## tetragonal ScZr$_2$Fe$_3$ (P4/mmm)
r²SCAN results
nearest neighbours (Zr–Fe): 2.74 Å
nearest neighbours (Sc–Fe): 2.81 Å

## monoclinic TiNi$_2$Pt$_8$ (C2/m)
r²SCAN results
nearest neighbours (Ni–Pt): 2.64 Å
nearest neighbours (Ti–Pt): 2.70 Å

## Ca5Ir2Bi (I4/mcm)
r²SCAN results
nearest neighbours (Ir–Ir): 2.57 Å
nearest neighbours (Ca–Ir): 2.95 Å
nearest neighbours (Ca–Bi): 3.38 Å

## MgB12C2 (Imma)
r²SCAN results
nearest neighbours (B–B): 1.63 Å
nearest neighbours (B–C): 1.64 Å
nearest neighbours (Mg–C): 2.28 Å

## monoclinic NbVWMo$_2$ (P2$_1$/m)
r²SCAN results
nearest neighbours (V–Mo): 2.67 Å
nearest neighbours (Mo–Mo): 2.69 Å
nearest neighbours (V–W): 2.69 Å
nearest neighbours (Nb–Mo): 2.72 Å

## rhombohedral Ca$_3$Pd$_2$Au$_7$ (R$\bar{3}$m)
r²SCAN results
nearest neighbours (Au–Au): 2.74 Å
nearest neighbours (Pd–Au): 2.77 Å
nearest neighbours (Ca–Au): 3.17 Å
nearest neighbours (Ca–Pd): 3.20 Å

## monoclinic FeTi$_6$S$_{12}$ (C2/m)
r²SCAN results
nearest neighbours (Ti–S): 2.40 Å
nearest neighbours (Fe–S): 2.46 Å

## Cs2Pd(CO3)2 (C2/m)
r²SCAN results
nearest neighbours (C–O): 1.25 Å
nearest neighbours (Pd–O): 2.03 Å
nearest neighbours (Cs–O): 3.01 Å

## monoclinic K$_3$Sc$_2$RhO$_6$ (C2/m)
r²SCAN results
nearest neighbours (Rh–O): 2.13 Å
nearest neighbours (Sc–O): 2.13 Å
nearest neighbours (K–O): 2.65 Å

## monoclinic Na$_3$Ba$_2$NpS$_6$ (C2/m)
r2SCAN+rVV10 results
nearest neighbours (Np–S): 2.60 Å
nearest neighbours (Na–S): 2.85 Å
nearest neighbours (Ba–S): 3.09 Å

## monoclinic C$_4$H$_2$KN$_5$O$_6$ (P2$_1$/c)
r2SCAN+rVV10 results
nearest neighbours (N–H): 1.03 Å
nearest neighbours (C–H): 1.08 Å
nearest neighbours (O–N): 1.23 Å
nearest neighbours (N–N): 1.32 Å
nearest neighbours (C–N): 1.33 Å
nearest neighbours (C–C): 1.39 Å

## RbKVSe2S (C2/m)
r2SCAN+rVV10 results
nearest neighbours (V–S): 2.23 Å
nearest neighbours (V–Se): 2.27 Å
nearest neighbours (K–Se): 3.24 Å
nearest neighbours (Rb–Se): 3.46 Å